Crystal; Space group; Method; Elastic constant C33 [GPa]; Elastic constant C44 [GPa]; Poisson's ratio from the Hill-averaged bulk and shear moduli; vL (polycrystal) [km/s]; Polycrystalline shear wave velocity [km/s]; Debye characteristic temperature from elastic data [K]
tetragonal Cr8Pt; No. 139; DFT-r2SCAN; 426.9; 99.87; 0.331; 6.547; 3.289; 481.3